Crystal, System, Method, Remark, "Base-10 logarithm of the transition-state-theory rate (per second) of the lowest-barrier H hop between metal neighbors, q = -1, 100 °C", "Base-10 logarithm of the transition-state-theory rate (per second) of the lowest-barrier H hop between metal neighbors, q = -1, 250 °C", "Base-10 logarithm of the transition-state-theory rate (per second) of the lowest-barrier H hop between metal neighbors, q = -1, 400 °C"
interstitial H in amorphous In-Zn oxide (In:Zn = 2:1), mean over sites, DD-PBE0 + transition-state theory with r2SCAN prefactors, a learned potential made the glass; not checked against measurements; in r2SCAN it would probably ionise first at some sites; a larger cell would probably lower r2SCAN's barrier at some sites, 0.1, 3.9, 5.9